DFT results

We ran r2SCAN+rVV10 on a free-standing (010) film of 2 cation layers cut from polar orthorhombic (Pca21) ZrO2 (polar axis c, bare) (remark: not checked against measurements; it may have no barrier to the lower form; only metastable) and found that its σ_surf along the 5.08 Å cell vector (tension-positive convention) is -3.74 N/m, its τ⊥ (surface stress normal to the 5.08 Å cell edge, tension positive) is -0.12 N/m and its magnitude of the surface shear stress along the 5.08 Å cell edge is 0.00 N/m.